Computed values

| Crystal | Case | Functional | Remark | Result |
|---|---|---|---|---|
| non-crystalline In–Ga–Zn oxide with [In]:[Ga]:[Zn] = 2:3:1 | metal atom (of those within 4 Å) whose 1s level changes most at interstitial H (charge +1) | r²SCAN ΔSCF | not checked against measurements; a learned potential made the glass; without the cell's charged background, about 0.2 eV higher per unit of positive charge | Ga 2p core-level shift (CLS) averaged over 5 Ga sites and referenced to the mean Ga binding energy in the defect-free film 0.31 eV; lowest Ga 2p binding energy shift among 5 Ga sites with respect to the Ga average in the defect-free film -0.05 eV; Ga 2p core-level binding energy shift relative to the Ga average in the defect-free film (maximum over 5 sites where the atom is Ga) 0.52 eV |
| gas-phase dissociative electron attachment e⁻ + Zn(OH)(Me-amd) → Zn(OH)⁻ + Me-amd | Me-amd: N,N'-dimethylacetamidinato | r²SCAN-D4//ωB97X-D3(BJ) | not checked against measurements | 0 K thermochemical threshold energy 1.96 eV |
| Si | Vac_Si–Ga_Si complex, charge 0, spin 1/2, about Cs symmetry, nucleus: Si with 3 Si at 2.37 to 2.44 Å, 3.73 Å from the atom with the most spin, mean of 2 alike | DFT-HSE06 | - | Voronoi spin population of the atom 0.046 electrons; site-projected net spin of s character (PAW sphere) 0.006 electrons; net p-electron spin within the atom's projector augmented-wave sphere 0.011 electrons; d-orbital spin population in the atom's PAW sphere 0.002 electrons |
| monolayer 1T-HfSe2 (free-standing) containing OH_Se | - | DFT-HSE06 | such values missed their lab check | E(+/-) - E_VBM 1.12 eV; E_CBM - E(+/-) 0.24 eV; charge-state transition energy E(+1/-1) on the absolute vacuum scale -5.02 eV |
| gaseous MoCl4(SMe) | name: tetrachloro(methanethiolato)molybdenum | ωB97M-V//ωB97X-D3(BJ) | not checked against measurements | adiabatic electron affinity E_ea 3.98 eV |
| gas-phase DEA reaction VF3 + e⁻ → VF2 + F⁻ | - | PBE0-D3(BJ)//ωB97X-D3(BJ) | not checked against measurements | 0 K thermochemical threshold energy 1.83 eV |
| amorphous indium gallium oxide with an atomic In:Ga ratio of 3:1 | Ga atom (with a share of the trapped electrons; neighbours O at 1.87, 2.00, 2.04 and 2.08 Å; nearest metal In at 2.64 Å; 1.99 Å from the defect) at an O vacancy (charge 0; the missing O was bonded to 1 In and 2 Ga; nearest metals Ga at 2.0 Å, In at 2.0 Å, Ga at 2.7 Å, Ga at 3.2 Å and In at 3.5 Å) | HSE06 ΔSCF on r²SCAN geometries | not checked against measurements; a learned potential made the glass | gallium 2p core-level binding energy minus its mean value in the film without defects -0.35 eV |
| product complex for the gas-phase ligand-exchange reaction MoBr4 + AlH3 → MoHBr3 + AlH2Br | triplet spin state | ωB97X-D3(BJ) | - | entropy change from the isolated reactants at 298 K and 1 bar -129.7 J/(mol K); Mo···Al separation in the additional bonding contact between the reactants 2.89 Å; Mayer bond order of the extra molybdenum–aluminum bond connecting the two reactant fragments 0.29; Mo···H separation in the additional bonding contact between the reactants 1.80 Å; Mayer bond order of the extra molybdenum–hydrogen bond connecting the two reactant fragments 0.46; Br···Al separation in the additional bonding contact between the reactants 2.41 Å |
| amorphous form of InGaZnO4 | Ga atom (bonded to 4 O; 2.48 Å from the defect) at an O vacancy holding two H (charge +2; as one H on metal and a hydroxyl; the missing O was bonded to 1 In, 1 Ga and 1 Zn; nearest metals Zn at 1.9 Å, Ga at 2.0 Å, In at 2.5 Å, Ga at 2.7 Å and Ga at 3.1 Å) | HSE06 on r²SCAN geometries | such values missed their lab check; a learned potential made the glass | ⁷¹Ga NMR quadrupolar coupling parameter C_Q 28.5 MHz |
| Pca2₁ Hf0.5Zr0.5O2 with 12.5% Sn on the cation sites | zero stress, single Hf14Zr14Sn4O64 SQS, single domain, axis 1 ∥ long axis, axis 3 ∥ P (fluorite reference) | DFT (LDA) | not checked against measurements | 33 component of the piezoelectric stress tensor e -1.98 C/m2; 31 component of the piezoelectric stress tensor e -2.01 C/m2; 32 component of the piezoelectric stress tensor e -1.70 C/m2; 15 component of the piezoelectric stress tensor e -0.26 C/m2; 24 component of the piezoelectric stress tensor e 0.57 C/m2 |
| polar Pca2₁ phase of Hf0.5Zr0.5O2 with 3.12 cat.% Gd and F on 1.56% of anion sites | zero stress, single Zr16Hf15GdO63F SQS, single domain, axis 1 ∥ long axis, axis 3 ∥ P (fluorite reference) | DFT-PBEsol | not checked against measurements | d33 piezoelectric coefficient -2.3 pm/V; d31 piezoelectric coefficient -2.4 pm/V; d32 piezoelectric coefficient -2.4 pm/V; d15 piezoelectric coefficient -2.8 pm/V; d24 piezoelectric coefficient 8.6 pm/V; effective thin-film piezoelectric constant d33,f, clamped in plane, along c -3.90 pm/V |
| (100)-oriented 180° domain boundary in polar orthorhombic ZrO2, space group Pca2_1 | +1% biaxial strain ⊥ polar axis, tetragonal motif kept, polar layers shifted half a cell | r²SCAN+rVV10 | not checked against measurements | domain wall energy 321.4 mJ/m²; domain-wall migration barrier for a one-step shift of the whole wall, with O staying in its cation tetrahedron 3.7 mJ/m²; field that eliminates the Peierls barrier for rigid wall motion at 0 K, with oxygen retained in its cation tetrahedron 0.41 MV/cm; polarization change across the domain wall, O staying in its cation tetrahedron 99.8 μC/cm2; interfacial expansion normal to the DW 18 pm |